DFT results

[r2SCAN+rVV10] TlGdP2S6 (#4): mean Bader charge (Tl) = 0.68 e, mean Bader charge (Gd) = 1.96 e, mean Bader charge (P) = 1.38 e, mean Bader charge (S) = -0.90 e